First-principles data

1. Al3InP2As2 (Pm): PW91 (remark: doubtful: it includes the strain energy of another functional's geometry) mixing energy relative to In$_{2}$PAs and Al$_{2}$PAs in the R3m structure 24.75 meV per atom
2. AlInPAs (Pm): PBE mixing energy relative to In$_{2}$PAs and Al$_{2}$PAs in the R3m structure 15.35 meV per atom
3. monoclinic AlIn$_{3}$P$_{2}$As$_{2}$ (Pm): PET-OMat-S+D3(BJ) (machine-learned potential) mixing energy relative to In$_{2}$PAs and Al$_{2}$PAs in the R3m structure 21.58 meV per atom